monoclinic As₂Te₃, Cu interstitial
functional: r2SCAN+rVV10
remark: this charge state isn't settled
nearest-neighbour distance d_NN of Cu (neighbour: As), charge +1: 2.32 Å